RuO4 adsorbed on a full inhibitor layer of 2,2,6,6-tetramethyl-3,5-heptanedione (enol) (bound by Hthd + OH* → C11H19O2* + H2O; 1.4 per nm²) on amorphous SiO2 with 4.1 OH per 100 Å² of surface (surface cell area 1.45 nm²) was studied in rev-vdW-DF2//r2SCAN+rVV10 (remark: not checked against measurements; one patch of a glass that a learned potential made; the reference layer relaxed to a lower form; the slab has a lower form), where its adsorption energy for molecular (undissociated) adsorption, negative if favourable equals -0.34 eV.
Within DD-r2SCAN + one-dimensional multiphonon theory with HSE06 coupling, the C_i defect in α-Al2O3 (space group R-3c) (μ_tot(q = +4) = 0 μB, μ_tot(q = +3) = 1 μB, q = +4 in a metastable atomic configuration) (remark: the same atoms are lower as another defect; an unsure charge correction; the repulsion is overstated; such values missed their lab check badly, and real capture can be far faster) is found to have a σp(T = 300 K) for direct multiphonon capture of a hole at a defect of charge +3 of 1.9e-23 cm².